PBE run on niobium telluride Nb3Te4 (space group P6_3/m), (0001) face, film 3.6 angstroms in thickness finished: mean nearest-neighbour (NN) spacing = 2.752 angstrom, extent of the slab's atomic coordinates along the surface normal = 5.129 angstrom, min. internuclear distance = 2.748 angstrom